{"formula": "Cu1 Mn1 Sc2 Si4", "sg": "Amm2, No. 38", "case": "+1.2% biaxial strain in the (001) plane", "xc": "PBEsol", "volume per atom [Å³/atom]": 14}